OH-terminated amorphous SiO2 (4.1 OH nm⁻²), reaction O-H* + Ru(EtCp)2 → O-Ru(EtCp)* + EtCpH (Ru(EtCp)2 = bis(ethylcyclopentadienyl)ruthenium) at a full inhibitor layer of CF3COOH (bound by CF3COOH + OH* → C2O2F3* + H2O; 3.4 per nm²), less one molecule per cell,, lateral cell area: 1.45 nm² by rev-vdW-DF2//r2SCAN+rVV10 (remark: not checked against measurements; an unconfirmed saddle; one patch of a glass that a learned potential made; the slab has a lower form) -> TS energy relative to separated reactants 1.86 eV, transition-state energy relative to the adsorbed state 2.58 eV
the reaction MoH(NH3)Cp2* → MoHCp2* + NH3* on Mo/N-terminated β-Mo2N(001) by harmonic transition-state theory on r2SCAN+rVV10//rev-vdW-DF2 (remark: the same calculation in rev-vdW-DF2 missed its lab check on barriers) -> 200 °C forward rate constant, log10(k/s⁻¹) 7.7, 300 °C forward rate constant, log10(k/s⁻¹) 8.8, 400 °C forward rate constant, log10(k/s⁻¹) 9.5
fourth transition state in the aqueous cleavage of the Si-N bond of SiF3-NHSiH3 (a cluster model of silicon nitride) by OH⁻, 3 further explicit waters, etchant at 1 mol/L, associative path; at this point: Si-N breaks by B3LYP-D4/C-PCM -> Si(central)–N(leaving) bond length 2.317 Å, imaginary frequency magnitude 173 cm^-1
bare Ru(0001), full inhibitor layer of (diethylamino)trimethylsilane (bound by SiMe3(NEt2) → SiC7H18N* + ½ H2), 1.57 nm² cell, 1.9 molecules per nm² by r2SCAN+rVV10 (remark: this method missed its lab check on layers' densities and losses) -> mean per-molecule reaction energy (ΔE) -1.26 eV, reaction energy for reinstating the most weakly bound molecule in the layer -1.08 eV
wet-etch step in which aqueous OH⁻ and N(CH3)4⁺ together break the Si-O bond of the SiO2 model Si(OH)2F-OSiH3, with 3 extra waters treated explicitly, 1 mol L⁻¹ preassembled etchant, via an associative path other than the lowest path identified by r2SCAN-D4/SMD//B3LYP-D4 (remark: this method missed its lab check) -> largest free energy barrier at 25 °C measured from the reactants or any preceding minimum 55.7 kJ mol⁻¹
AlN(10-10), with one NH2 on each top Al and one H on each top N, reaction N-H* + N-AlCl2* → (N)2AlCl* + HCl (later ligand exchange; following N-H* + AlCl3 → N-AlCl2* + HCl; the grafted Al is bonded to one N and two NH2 of the surface), 0.93 nm² cell by r2SCAN+rVV10 (remark: not checked against measurements; may be largely strain; other bonds change too) -> reaction energy with products at infinite separation 3.19 eV, E_rxn, adsorbed final state, no desorption 1.59 eV, energy needed to release the adsorbed product into the gas phase 1.61 eV
the gas-phase ion-pair formation e⁻ + MeOH → CH2OH⁺ + H⁻ + e⁻, parent molecule: methanol by B2GP-PLYP-D3(BJ)//ωB97X-D3(BJ) (remark: not checked against measurements) -> thermodynamic energy threshold E_thr at 0 K 10.99 eV
gas-phase reaction Ir(EtCp)(chd) → Ir(chd) + EtCp, chd: 1,3-cyclohexadiene by CCSD(T)//PBE0-D3(BJ) (remark: not checked against measurements) -> bond strength as the dissociation enthalpy at T = 298 K 528.1 kJ mol⁻¹
reaction Ir(C2H4)2(Cp)* → Ir(C2H4)2* + (Cp)* on Ir(211) by optB88-vdW//rev-vdW-DF2 (remark: the same calculation in rev-vdW-DF2 missed its lab check; it probably has a faster way to split; DFT didn't follow the whole path) -> forward activation barrier from the adsorbed reactant 0.56 eV, apparent activation energy relative to the gas-phase reactant -2.95 eV
c-BP, Si_i, charge state +2 by r²SCAN -> Si–B distance to the 4 nearest B neighbors 2.02 Å, k_stretch(Si–B) for the 4 nearest B atoms 7.7 eV/Å², Si–P distance to the 6 nearest P neighbors 2.41 Å, k_stretch(Si–P) for the 6 nearest P atoms 6.0 eV/Å²
the reactant complex of the gas-phase reaction MoO2Br2 + cyclo[OSiH2OSiH2OSiH2OSiH2] → MoO2(OSiH2OSiH2OSiH2OSiH2Br)Br, singlet; second reactant: a molecular model of a siloxane ring of four Si; surface modeled: silica by r2SCAN-D4//ωB97X-D3(BJ) (remark: not checked against measurements) -> enthalpy at 298 K with respect to the infinitely separated reactants -25.7 kJ mol⁻¹
amorphous SiO2 with one OH group to six Si (modelled as Si36O75H6), reaction Si-O + H2 → Si-H + H-O of one molecule with one Si-O bond, at one 1.64 Å bond picked for a low transition state, with the attacked Si bonded to 4 O, and the leaving O to 2 Si at an angle of 120° to the bond by transition-state theory on r2SCAN+rVV10 (remark: not checked against measurements; the glass is a bond-switching model; may be several orders of magnitude too high; no tunnelling or back reaction) -> intrinsic rate constant at 25 °C with the molecule in place at the bond (log10 of the value in s⁻¹) -27.9, decadic logarithm of the rate in s⁻¹, normalised per bond, with the dissolved molecules in equilibrium with 1 bar of gas at 25 °C -30.2